When Ni_Ge in WGe₂ in I4/mmm (Ni doping level: 10%) is calculated with r²SCAN, the lattice constant a is 3.291 Å, the lattice parameter c is 8.215 Å, the mean distance between the dopant and its 10 nearest neighbours is 2.657 Å and the relative change in mean atomic volume is -1.474 %.
When the (110) TiIrCoAl surface in P4mm (4.3 Å slab) is calculated with SG4, the DOS within ~0.2 eV of E_F is 0.758 states/eV per atom.